Relaxed structures from a DFT study of Mo(N(CH3)2)4 adsorbed on Si-terminated tetragonal MoSi2(112) precovered with 4.8 I per nm²

They can include metastable forms and reference structures, such as a clean host or a free molecule. Learned potentials proposed many of the starting structures, and made any amorphous part.

A slab (C8H24I8Mo33N4Si80, net moment 0.8 μB), relaxed in rev-vdW-DF2 with the first 64 atoms held:
157
Lattice="12.8556 0 0 -0.0108 12.8556 0 0 0 30" pbc="T T F"
Si 0.033 0.033 6
Si 6.461 0.033 6
Si 3.244 3.247 6
Si 9.672 3.247 6
Si 0.028 6.461 6
Si 6.456 6.461 6
Si 3.239 9.675 6
Si 9.667 9.675 6
Si 4.03 0.817 6.673
Si 10.458 0.817 6.673
Si 0.814 4.031 6.673
Si 7.242 4.031 6.673
Si 4.025 7.245 6.673
Si 10.453 7.245 6.673
Si 0.808 10.459 6.673
Si 7.236 10.459 6.673
Mo 1.63 1.631 7.321
Mo 8.058 1.631 7.321
Mo 4.841 4.845 7.321
Mo 11.269 4.845 7.321
Mo 1.624 8.059 7.321
Mo 8.052 8.059 7.321
Mo 4.836 11.273 7.321
Mo 11.263 11.273 7.321
Si 5.657 2.445 7.968
Si 12.085 2.445 7.968
Si 2.44 5.659 7.968
Si 8.868 5.659 7.968
Si 5.652 8.873 7.968
Si 12.079 8.873 7.968
Si 2.435 12.087 7.968
Si 8.863 12.087 7.968
Si 0.015 0.015 8.641
Si 6.443 0.015 8.641
Si 3.226 3.229 8.641
Si 9.654 3.229 8.641
Si 0.01 6.443 8.641
Si 6.438 6.443 8.641
Si 3.221 9.657 8.641
Si 9.649 9.657 8.641
Mo 4.042 0.829 9.289
Mo 10.47 0.829 9.289
Mo 0.826 4.043 9.289
Mo 7.253 4.043 9.289
Mo 4.037 7.257 9.289
Mo 10.465 7.257 9.289
Mo 0.82 10.471 9.289
Mo 7.248 10.471 9.289
Si 1.642 1.643 9.937
Si 8.069 1.643 9.937
Si 4.853 4.857 9.937
Si 11.281 4.857 9.937
Si 1.636 8.071 9.937
Si 8.064 8.071 9.937
Si 4.847 11.285 9.937
Si 11.275 11.285 9.937
Si 5.639 2.427 10.609
Si 12.066 2.427 10.609
Si 2.422 5.641 10.609
Si 8.85 5.641 10.609
Si 5.633 8.855 10.609
Si 12.061 8.855 10.609
Si 2.417 12.069 10.609
Si 8.845 12.069 10.609
Mo 6.443 0.015 11.245
Mo 0.009 6.443 11.249
Mo 6.439 6.442 11.249
Mo 3.221 9.659 11.249
Mo 9.649 9.657 11.247
Mo 0.016 0.021 11.262
Mo 3.224 3.227 11.258
Mo 9.66 3.229 11.258
Si 4.027 0.812 11.862
Si 10.456 0.813 11.852
Si 0.809 4.026 11.859
Si 7.239 4.027 11.86
Si 4.02 7.241 11.859
Si 10.447 7.241 11.86
Si 0.803 10.458 11.86
Si 7.229 10.451 11.854
Si 1.627 1.623 12.747
Si 11.266 4.848 12.744
Si 8.053 8.062 12.748
Si 4.84 11.273 12.747
Si 8.064 1.635 12.762
Si 4.844 4.846 12.756
Si 1.629 8.064 12.752
Si 11.265 11.276 12.768
Mo 5.632 2.415 13.132
Mo 2.412 5.634 13.136
Mo 8.839 5.633 13.142
Mo 5.623 8.842 13.128
Mo 12.05 8.845 13.129
Mo 2.411 12.056 13.15
Mo 8.831 12.055 13.119
Mo 12.053 2.417 13.17
Si 6.478 0.033 13.834
Si 0.024 6.48 13.837
Si 6.464 6.471 13.842
Si 3.261 9.673 13.845
Si 9.669 9.685 13.837
Si 0.043 0.022 13.861
Si 3.255 3.248 13.855
Si 9.665 3.263 13.857
Si 4.049 0.73 14.447
Si 10.381 0.779 14.416
Si 0.753 4.03 14.41
Si 0.818 10.345 14.446
Si 7.189 10.4 14.45
Si 7.178 3.998 14.453
Si 4.004 7.184 14.458
Si 10.376 7.24 14.453
H 1.492 1.248 16.741
I 9.877 0.397 16.875
H 12.706 1.95 16.876
I 7.087 10.278 16.95
I 4.398 0.707 16.972
I 7.124 4.061 16.982
I 0.98 4.671 16.969
I 4.16 7.256 16.983
I 10.311 7.462 16.977
I 0.878 10.126 16.969
H 0.108 0.22 17.232
C 0.547 1.227 17.312
H 11.013 3.012 17.731
H 10.516 4.727 17.857
C 10.676 3.792 18.423
N 0.82 1.522 18.721
H 3.892 4.187 18.737
H 9.707 3.472 18.847
H 2.211 12.803 18.806
C 1.39 0.352 19.405
H 2.512 6.201 19.408
H 3.509 2.622 19.498
N 11.638 3.996 19.492
H 0.611 12.419 19.49
Mo 0.516 3.173 19.631
C 3.51 3.708 19.66
N 2.176 4.191 19.975
H 11.163 5.988 20.018
C 2.129 5.612 20.265
H 1.763 0.614 20.402
H 4.211 3.948 20.482
C 11.214 4.983 20.475
H 1.1 5.946 20.466
H 11.476 1.359 20.861
H 10.208 4.73 20.856
H 2.751 5.85 21.149
H 11.909 5.017 21.327
N 0.308 2.49 21.45
C 12.067 1.581 21.76
H 12.451 0.627 22.168
H 1.936 3.466 22.357
H 11.395 2.023 22.52
C 1.125 2.776 22.617
H 1.569 1.845 23.022
H 0.517 3.223 23.426

A slab (C8H24I8Mo33N4Si80, net moment 0.8 μB), relaxed in rev-vdW-DF2 with the first 64 atoms held:
157
Lattice="12.8556 0 0 -0.0108 12.8556 0 0 0 30" pbc="T T F"
Si 0.033 0.033 6
Si 6.461 0.033 6
Si 3.244 3.247 6
Si 9.672 3.247 6
Si 0.028 6.461 6
Si 6.456 6.461 6
Si 3.239 9.675 6
Si 9.667 9.675 6
Si 4.03 0.817 6.673
Si 10.458 0.817 6.673
Si 0.814 4.031 6.673
Si 7.242 4.031 6.673
Si 4.025 7.245 6.673
Si 10.453 7.245 6.673
Si 0.808 10.459 6.673
Si 7.236 10.459 6.673
Mo 1.63 1.631 7.321
Mo 8.058 1.631 7.321
Mo 4.841 4.845 7.321
Mo 11.269 4.845 7.321
Mo 1.624 8.059 7.321
Mo 8.052 8.059 7.321
Mo 4.836 11.273 7.321
Mo 11.263 11.273 7.321
Si 5.657 2.445 7.968
Si 12.085 2.445 7.968
Si 2.44 5.659 7.968
Si 8.868 5.659 7.968
Si 5.652 8.873 7.968
Si 12.079 8.873 7.968
Si 2.435 12.087 7.968
Si 8.863 12.087 7.968
Si 0.015 0.015 8.641
Si 6.443 0.015 8.641
Si 3.226 3.229 8.641
Si 9.654 3.229 8.641
Si 0.01 6.443 8.641
Si 6.438 6.443 8.641
Si 3.221 9.657 8.641
Si 9.649 9.657 8.641
Mo 4.042 0.829 9.289
Mo 10.47 0.829 9.289
Mo 0.826 4.043 9.289
Mo 7.253 4.043 9.289
Mo 4.037 7.257 9.289
Mo 10.465 7.257 9.289
Mo 0.82 10.471 9.289
Mo 7.248 10.471 9.289
Si 1.642 1.643 9.937
Si 8.069 1.643 9.937
Si 4.853 4.857 9.937
Si 11.281 4.857 9.937
Si 1.636 8.071 9.937
Si 8.064 8.071 9.937
Si 4.847 11.285 9.937
Si 11.275 11.285 9.937
Si 5.639 2.427 10.609
Si 12.066 2.427 10.609
Si 2.422 5.641 10.609
Si 8.85 5.641 10.609
Si 5.633 8.855 10.609
Si 12.061 8.855 10.609
Si 2.417 12.069 10.609
Si 8.845 12.069 10.609
Mo 6.444 0.014 11.248
Mo 6.443 6.439 11.246
Mo 0.009 0.035 11.269
Mo 3.217 3.233 11.267
Mo 9.679 3.224 11.261
Mo 0.014 6.444 11.257
Mo 3.22 9.653 11.255
Mo 9.656 9.654 11.251
Si 0.779 4.057 11.826
Si 4.025 0.814 11.86
Si 10.444 0.826 11.86
Si 7.232 4.02 11.856
Si 4.031 7.246 11.86
Si 10.454 7.228 11.852
Si 0.806 10.45 11.859
Si 7.23 10.445 11.855
Si 1.644 1.61 12.727
Si 4.858 4.852 12.732
Si 4.846 11.262 12.732
Si 11.267 11.251 12.719
Si 8.068 1.613 12.757
Si 11.277 4.855 12.795
Si 1.63 8.06 12.756
Si 8.061 8.06 12.753
Mo 5.641 2.401 13.133
Mo 8.837 5.629 13.127
Mo 2.432 5.652 13.147
Mo 5.63 8.841 13.131
Mo 12.05 8.846 13.144
Mo 8.826 12.032 13.116
Mo 2.411 12.051 13.132
Mo 12.038 2.406 13.272
Si 6.511 0.007 13.843
Si 9.652 3.236 13.828
Si 6.492 6.443 13.84
Si 9.677 9.675 13.849
Si 3.381 3.194 13.87
Si 0.041 6.471 13.863
Si 3.275 9.657 13.855
Si 0.07 12.826 13.851
Si 1.122 3.825 14.221
Si 10.554 0.444 14.434
Si 4.151 0.558 14.447
Si 10.367 7.236 14.423
Si 0.858 10.315 14.45
Si 7.286 3.861 14.46
Si 4.114 7.104 14.46
Si 7.233 10.346 14.459
I 12.573 3.01 16.157
I 9.98 7.14 16.942
I 10.274 0.319 16.951
I 4.154 0.486 16.971
I 7.242 3.752 16.984
H 12.757 6.767 17.043
I 4.489 7.097 16.986
I 7.199 10.357 16.968
I 0.83 10.487 16.976
H 1.206 5.543 17.16
H 1.598 7.276 17.307
C 0.848 6.506 17.547
H 2.769 3.209 17.617
H 2.913 4.75 18.508
H 1.17 1.427 18.579
C 2.728 3.673 18.619
H 10.08 4.077 18.569
H 11.272 2.784 18.893
N 0.661 6.445 18.996
H 12.311 8.191 19.084
H 3.544 3.231 19.218
N 1.426 3.421 19.24
C 10.62 3.53 19.364
H 1.187 8.437 19.442
C 1.185 2.007 19.52
C 0.336 7.747 19.58
H 0.218 1.87 20.026
H 9.872 2.99 19.973
Mo 0.416 4.849 20.026
H 1.986 1.591 20.159
N 11.39 4.434 20.214
H 9.926 5.976 20.212
H 0.133 7.648 20.657
C 10.531 5.382 20.921
H 2.596 6.539 21.116
H 11.132 6.071 21.535
H 9.84 4.84 21.592
N 1.093 5.226 21.809
C 2.319 5.986 22.024
H 3.163 5.325 22.298
H 12.623 3.909 22.791
H 2.181 6.713 22.846
C 0.694 4.466 22.987
H 1.478 3.747 23.292
H 0.518 5.147 23.841

A slab (C8H24I8Mo33N4Si80, net moment 0.8 μB), relaxed in rev-vdW-DF2 with the first 64 atoms held:
157
Lattice="12.8556 0 0 -0.0108 12.8556 0 0 0 30" pbc="T T F"
Si 0.033 0.033 6
Si 6.461 0.033 6
Si 3.244 3.247 6
Si 9.672 3.247 6
Si 0.028 6.461 6
Si 6.456 6.461 6
Si 3.239 9.675 6
Si 9.667 9.675 6
Si 4.03 0.817 6.673
Si 10.458 0.817 6.673
Si 0.814 4.031 6.673
Si 7.242 4.031 6.673
Si 4.025 7.245 6.673
Si 10.453 7.245 6.673
Si 0.808 10.459 6.673
Si 7.236 10.459 6.673
Mo 1.63 1.631 7.321
Mo 8.058 1.631 7.321
Mo 4.841 4.845 7.321
Mo 11.269 4.845 7.321
Mo 1.624 8.059 7.321
Mo 8.052 8.059 7.321
Mo 4.836 11.273 7.321
Mo 11.263 11.273 7.321
Si 5.657 2.445 7.968
Si 12.085 2.445 7.968
Si 2.44 5.659 7.968
Si 8.868 5.659 7.968
Si 5.652 8.873 7.968
Si 12.079 8.873 7.968
Si 2.435 12.087 7.968
Si 8.863 12.087 7.968
Si 0.015 0.015 8.641
Si 6.443 0.015 8.641
Si 3.226 3.229 8.641
Si 9.654 3.229 8.641
Si 0.01 6.443 8.641
Si 6.438 6.443 8.641
Si 3.221 9.657 8.641
Si 9.649 9.657 8.641
Mo 4.042 0.829 9.289
Mo 10.47 0.829 9.289
Mo 0.826 4.043 9.289
Mo 7.253 4.043 9.289
Mo 4.037 7.257 9.289
Mo 10.465 7.257 9.289
Mo 0.82 10.471 9.289
Mo 7.248 10.471 9.289
Si 1.642 1.643 9.937
Si 8.069 1.643 9.937
Si 4.853 4.857 9.937
Si 11.281 4.857 9.937
Si 1.636 8.071 9.937
Si 8.064 8.071 9.937
Si 4.847 11.285 9.937
Si 11.275 11.285 9.937
Si 5.639 2.427 10.609
Si 12.066 2.427 10.609
Si 2.422 5.641 10.609
Si 8.85 5.641 10.609
Si 5.633 8.855 10.609
Si 12.061 8.855 10.609
Si 2.417 12.069 10.609
Si 8.845 12.069 10.609
Mo 6.443 0.015 11.249
Mo 9.649 9.657 11.249
Mo 0.016 0.016 11.253
Mo 3.226 3.229 11.252
Mo 9.655 3.23 11.253
Mo 0.009 6.443 11.252
Mo 6.438 6.443 11.251
Mo 3.222 9.657 11.251
Si 4.025 0.812 11.861
Si 10.453 0.812 11.852
Si 0.809 4.026 11.859
Si 7.237 4.026 11.859
Si 4.02 7.24 11.862
Si 10.447 7.24 11.861
Si 0.804 10.454 11.859
Si 7.23 10.453 11.861
Si 1.632 1.632 12.755
Si 8.06 1.635 12.759
Si 4.844 4.848 12.761
Si 11.27 4.847 12.755
Si 1.628 8.062 12.761
Si 8.055 8.062 12.755
Si 4.839 11.275 12.754
Si 11.267 11.275 12.759
Mo 5.629 2.415 13.132
Mo 12.056 2.416 13.139
Mo 2.412 5.63 13.136
Mo 8.838 5.631 13.139
Mo 5.623 8.844 13.137
Mo 12.05 8.844 13.132
Mo 2.407 12.057 13.139
Mo 8.833 12.057 13.129
Si 6.471 0.038 13.843
Si 3.253 3.251 13.848
Si 9.677 3.257 13.85
Si 0.032 6.469 13.848
Si 6.462 6.472 13.846
Si 3.252 9.68 13.846
Si 9.673 9.684 13.843
Si 0.044 0.037 13.85
Si 10.414 0.769 14.418
Si 0.772 3.987 14.441
Si 7.18 3.998 14.445
Si 0.78 10.392 14.444
Si 4.005 0.757 14.453
Si 3.98 7.196 14.46
Si 10.396 7.215 14.453
Si 7.194 10.412 14.459
I 10.328 0.681 16.943
I 4.077 0.726 16.976
I 0.79 4.009 16.984
I 7.069 3.989 16.962
I 3.966 7.181 16.97
I 10.366 7.278 16.977
I 0.771 10.275 16.962
I 7.174 10.391 16.978
H 1.086 1.073 18.139
H 10.696 4.28 18.156
H 12.653 0.008 18.747
H 9.642 2.985 18.77
C 0.722 0.526 19.026
C 10.16 3.911 19.047
H 9.408 4.67 19.329
H 1.474 12.628 19.296
H 8.398 0.515 19.62
H 10.206 11.574 19.607
H 2.105 2.737 19.668
H 12.371 5.3 19.672
N 0.503 1.429 20.153
N 11.077 3.69 20.163
N 10.304 0.62 20.527
C 8.869 0.896 20.544
C 1.717 2.155 20.523
C 11.801 4.906 20.531
C 10.59 12.044 20.53
H 8.68 1.977 20.601
H 11.674 11.87 20.576
H 2.503 1.44 20.828
Mo 11.639 1.972 20.826
H 11.085 5.686 20.849
H 8.385 0.405 21.408
H 1.525 2.839 21.362
H 12.496 4.712 21.362
H 10.115 11.547 21.396
N 11.902 2.229 22.737
H 0.538 0.745 22.905
H 10.41 3.711 22.918
C 12.722 1.333 23.544
C 11.004 3.039 23.552
H 12.1 0.634 24.136
H 10.311 2.41 24.142
H 0.482 1.914 24.256
H 11.584 3.655 24.265

A slab (C8H24I8Mo33N4Si80, net moment 0.8 μB), relaxed in rev-vdW-DF2 with the first 64 atoms held:
157
Lattice="12.8556 0 0 -0.0108 12.8556 0 0 0 30" pbc="T T F"
Si 0.033 0.033 6
Si 6.461 0.033 6
Si 3.244 3.247 6
Si 9.672 3.247 6
Si 0.028 6.461 6
Si 6.456 6.461 6
Si 3.239 9.675 6
Si 9.667 9.675 6
Si 4.03 0.817 6.673
Si 10.458 0.817 6.673
Si 0.814 4.031 6.673
Si 7.242 4.031 6.673
Si 4.025 7.245 6.673
Si 10.453 7.245 6.673
Si 0.808 10.459 6.673
Si 7.236 10.459 6.673
Mo 1.63 1.631 7.321
Mo 8.058 1.631 7.321
Mo 4.841 4.845 7.321
Mo 11.269 4.845 7.321
Mo 1.624 8.059 7.321
Mo 8.052 8.059 7.321
Mo 4.836 11.273 7.321
Mo 11.263 11.273 7.321
Si 5.657 2.445 7.968
Si 12.085 2.445 7.968
Si 2.44 5.659 7.968
Si 8.868 5.659 7.968
Si 5.652 8.873 7.968
Si 12.079 8.873 7.968
Si 2.435 12.087 7.968
Si 8.863 12.087 7.968
Si 0.015 0.015 8.641
Si 6.443 0.015 8.641
Si 3.226 3.229 8.641
Si 9.654 3.229 8.641
Si 0.01 6.443 8.641
Si 6.438 6.443 8.641
Si 3.221 9.657 8.641
Si 9.649 9.657 8.641
Mo 4.042 0.829 9.289
Mo 10.47 0.829 9.289
Mo 0.826 4.043 9.289
Mo 7.253 4.043 9.289
Mo 4.037 7.257 9.289
Mo 10.465 7.257 9.289
Mo 0.82 10.471 9.289
Mo 7.248 10.471 9.289
Si 1.642 1.643 9.937
Si 8.069 1.643 9.937
Si 4.853 4.857 9.937
Si 11.281 4.857 9.937
Si 1.636 8.071 9.937
Si 8.064 8.071 9.937
Si 4.847 11.285 9.937
Si 11.275 11.285 9.937
Si 5.639 2.427 10.609
Si 12.066 2.427 10.609
Si 2.422 5.641 10.609
Si 8.85 5.641 10.609
Si 5.633 8.855 10.609
Si 12.061 8.855 10.609
Si 2.417 12.069 10.609
Si 8.845 12.069 10.609
Mo 0.016 0.016 11.249
Mo 3.227 3.23 11.249
Mo 9.649 9.658 11.249
Mo 6.443 0.016 11.254
Mo 9.654 3.23 11.254
Mo 0.009 6.443 11.252
Mo 6.438 6.443 11.251
Mo 3.221 9.657 11.251
Si 4.026 0.811 11.859
Si 10.453 0.813 11.854
Si 0.809 4.026 11.86
Si 7.237 4.026 11.859
Si 4.02 7.24 11.861
Si 10.448 7.24 11.862
Si 0.804 10.453 11.862
Si 7.23 10.453 11.858
Si 1.633 1.636 12.754
Si 8.058 1.633 12.76
Si 4.843 4.85 12.755
Si 11.27 4.847 12.758
Si 1.626 8.061 12.759
Si 8.055 8.064 12.756
Si 4.837 11.275 12.761
Si 11.267 11.276 12.754
Mo 5.626 2.417 13.138
Mo 12.057 2.415 13.136
Mo 2.412 5.63 13.134
Mo 8.839 5.632 13.139
Mo 5.622 8.844 13.133
Mo 12.05 8.846 13.135
Mo 2.405 12.058 13.133
Mo 8.834 12.056 13.134
Si 0.044 0.041 13.843
Si 3.248 3.262 13.844
Si 0.031 6.472 13.849
Si 6.457 6.476 13.846
Si 3.243 9.685 13.846
Si 9.672 9.687 13.843
Si 6.463 0.043 13.851
Si 9.677 3.256 13.852
Si 3.95 0.802 14.447
Si 10.429 0.759 14.424
Si 7.168 4.016 14.44
Si 7.184 10.419 14.444
Si 0.762 3.995 14.45
Si 3.965 7.212 14.458
Si 10.381 7.231 14.454
Si 0.751 10.425 14.459
I 10.469 0.666 16.953
I 3.832 0.774 16.966
I 0.817 3.991 16.972
I 7.105 4.045 16.98
I 3.935 7.196 16.969
I 10.375 7.311 16.977
I 7.145 10.313 16.962
I 0.742 10.4 16.977
H 6.81 1.111 18.143
H 10.02 4.339 18.152
H 8.121 0.081 18.765
H 11.044 3.016 18.759
C 7.182 0.578 19.035
C 10.555 3.957 19.038
H 11.332 4.695 19.31
H 6.426 12.663 19.305
H 5.759 2.775 19.637
H 12.335 0.617 19.675
H 8.361 5.38 19.654
H 10.519 11.659 19.676
N 7.371 1.494 20.158
N 9.643 3.766 20.164
C 6.143 2.208 20.504
C 8.932 4.995 20.517
N 10.425 0.714 20.576
C 11.858 1.003 20.594
H 12.037 2.086 20.641
H 9.048 11.954 20.641
C 10.13 12.136 20.595
H 5.362 1.486 20.807
Mo 9.077 2.058 20.849
H 9.658 5.773 20.817
H 6.316 2.904 21.338
H 8.241 4.821 21.355
H 12.344 0.526 21.465
H 10.608 11.652 21.466
N 8.791 2.337 22.753
H 7.302 0.851 22.924
H 10.279 3.824 22.933
C 7.966 1.448 23.563
C 9.68 3.158 23.568
H 8.584 0.757 24.168
H 10.369 2.537 24.172
H 7.342 2.036 24.262
H 9.092 3.78 24.268

A slab (C8H24I8Mo33N4Si80), relaxed in rev-vdW-DF2 with the first 64 atoms held:
157
Lattice="12.8556 0 0 -0.0108 12.8556 0 0 0 30" pbc="T T F"
Si 0.033 0.033 6
Si 6.461 0.033 6
Si 3.244 3.247 6
Si 9.672 3.247 6
Si 0.028 6.461 6
Si 6.456 6.461 6
Si 3.239 9.675 6
Si 9.667 9.675 6
Si 4.03 0.817 6.673
Si 10.458 0.817 6.673
Si 0.814 4.031 6.673
Si 7.242 4.031 6.673
Si 4.025 7.245 6.673
Si 10.453 7.245 6.673
Si 0.808 10.459 6.673
Si 7.236 10.459 6.673
Mo 1.63 1.631 7.321
Mo 8.058 1.631 7.321
Mo 4.841 4.845 7.321
Mo 11.269 4.845 7.321
Mo 1.624 8.059 7.321
Mo 8.052 8.059 7.321
Mo 4.836 11.273 7.321
Mo 11.263 11.273 7.321
Si 5.657 2.445 7.968
Si 12.085 2.445 7.968
Si 2.44 5.659 7.968
Si 8.868 5.659 7.968
Si 5.652 8.873 7.968
Si 12.079 8.873 7.968
Si 2.435 12.087 7.968
Si 8.863 12.087 7.968
Si 0.015 0.015 8.641
Si 6.443 0.015 8.641
Si 3.226 3.229 8.641
Si 9.654 3.229 8.641
Si 0.01 6.443 8.641
Si 6.438 6.443 8.641
Si 3.221 9.657 8.641
Si 9.649 9.657 8.641
Mo 4.042 0.829 9.289
Mo 10.47 0.829 9.289
Mo 0.826 4.043 9.289
Mo 7.253 4.043 9.289
Mo 4.037 7.257 9.289
Mo 10.465 7.257 9.289
Mo 0.82 10.471 9.289
Mo 7.248 10.471 9.289
Si 1.642 1.643 9.937
Si 8.069 1.643 9.937
Si 4.853 4.857 9.937
Si 11.281 4.857 9.937
Si 1.636 8.071 9.937
Si 8.064 8.071 9.937
Si 4.847 11.285 9.937
Si 11.275 11.285 9.937
Si 5.639 2.427 10.609
Si 12.066 2.427 10.609
Si 2.422 5.641 10.609
Si 8.85 5.641 10.609
Si 5.633 8.855 10.609
Si 12.061 8.855 10.609
Si 2.417 12.069 10.609
Si 8.845 12.069 10.609
Mo 0.016 0.005 11.242
Mo 3.244 9.647 11.247
Mo 9.648 9.672 11.246
Mo 6.474 0.019 11.261
Mo 3.228 3.248 11.281
Mo 9.654 3.245 11.262
Mo 6.447 6.443 11.293
Mo 0.025 6.45 11.323
Si 0.812 4.037 11.832
Si 10.433 7.312 11.835
Si 4.034 0.794 11.855
Si 10.459 0.806 11.864
Si 7.244 4.011 11.871
Si 4.023 7.25 11.892
Si 0.815 10.454 11.851
Si 7.174 10.525 11.851
Si 8.089 7.874 12.587
Si 11.258 11.246 12.605
Si 1.644 1.618 12.686
Si 8.09 1.601 12.685
Si 4.84 4.793 12.693
Si 11.305 4.811 12.719
Si 1.642 8.061 12.685
Si 4.845 11.254 12.803
Mo 5.62 2.396 13.123
Mo 12.075 2.402 13.088
Mo 2.406 12.068 13.107
Mo 5.581 8.814 13.208
Mo 12.077 8.868 13.178
Mo 2.435 5.587 13.274
Mo 8.815 5.561 13.262
Mo 8.931 12.055 13.28
Si 6.306 0.076 13.82
Si 9.768 3.147 13.844
Si 3.209 9.666 13.793
Si 0.105 12.843 13.806
Si 3.303 3.182 13.892
Si 6.438 6.343 13.857
Si 8.013 9.752 13.921
Si 0.241 6.502 14.052
Si 10.812 6.915 14.16
Si 0.888 3.708 14.337
Si 10.752 0.62 14.48
Si 4.005 0.653 14.465
Si 7.451 3.517 14.471
Si 4.172 6.926 14.513
Si 10.255 9.964 14.54
Si 0.859 10.395 14.463
I 7.798 12.693 15.822
I 6.389 9.432 15.914
H 0.639 1.661 16.145
H 4.874 4.465 16.078
Mo 2.164 5.483 16.133
I 9.253 6.406 16.065
H 2.168 8.425 16.08
N 0.744 3.8 16.171
H 11.891 5.048 16.212
N 3.816 7.116 16.323
H 11.533 3.314 16.404
H 12.36 7.087 16.405
H 3.713 9.264 16.413
H 2.239 2.327 16.56
C 3.106 8.371 16.644
C 1.162 2.467 16.686
C 12.24 4.115 16.658
H 4.538 2.877 16.82
H 5.741 6.356 16.906
I 4.271 0.201 17
I 10.898 0.744 17.041
C 4.522 3.967 16.994
I 0.971 10.964 16.956
I 7.8 3.351 17.052
I 10.126 9.892 17.116
C 4.876 6.874 17.339
N 3.202 4.419 17.377
C 12.782 7.189 17.409
N 1.177 6.456 17.543
H 0.085 8.267 17.59
H 0.891 2.373 17.746
H 2.869 8.405 17.713
H 5.241 4.165 17.806
H 12.27 4.224 17.755
H 5.223 7.828 17.755
H 4.476 6.269 18.163
H 12.039 6.834 18.15
H 3.044 2.782 18.711
C 2.857 3.869 18.687
H 1.811 4.064 18.945
C 1.645 6.677 18.916
H 2.673 6.342 19.067
H 1.582 7.749 19.179
H 3.505 4.321 19.462
H 0.986 6.142 19.625
